At the rev-vdW-DF2 level, the band of the N-H stretch of hydrogen-bonded NH3 bonded to Ga (the 2nd highest in wavenumber of 3 such; 3 modes per cell) on GaN(0001) with 0.75 ML NH2 and 0.25 ML NH3 on the top-layer Ga atoms (1.0 nm² cell) (remark: the slab has an unscreened polarization field) shows an average length of the bonds undergoing the stretching vibration of 1.046 Å.
At the HSE06 level, a K atom occupying a Si lattice site in 4H-SiC (on the 2a site with 4 C neighbours at a mean 1.88 Å) shows a no-phonon line energy for electron trapping by the defect in charge state 0 of 1.60 eV, a reorganization energy for electron capture by the q = 0 defect of 0.45 eV, an average vibrational quantum for electron capture by a centre of charge 0 of 69 meV, a lower limit of the Huang-Rhys parameter for electron capture at q = 0 of 6.5, a classical activation energy for non-radiative electron capture by a centre of charge 0 of 0.73 eV and a free-to-bound emission peak (radiative electron capture, initial q = 0) of 1.15 eV.
According to transition-state theory on ωB97M-V//PBE0-D3(BJ), the gas-phase reaction AlCp3 + H2O → AlCp2(OH) + CpH (remark: not checked against measurements; the reactants first form a complex; the barrier from the reactants' complex may be much higher) has a log10 of the effective first-order rate constant in s⁻¹ for 100 Pa of coreactant at 200 °C of 4.6, a log10 of the effective first-order rate constant in s⁻¹ for 100 Pa of coreactant at 300 °C of 4.0 and a log10 of the effective first-order rate constant in s⁻¹ for 100 Pa of coreactant at 400 °C of 3.7.
At the B3LYP-D4/C-PCM level, the intermediate in the aqueous cleavage of the Si-Si bond of Si(OH)3-SiH3 (a cluster model of silicon) by HF with acetic acid (3 further explicit waters, etchant at 1 mol/L, its parts already together, associative path; at this point: adduct) shows a r(Si–Si_leaving) of 2.349 Å, an interatomic distance between Si and F in the new bond of 1.849 Å and a bond angle between the newly attached and departing groups of 84 degrees.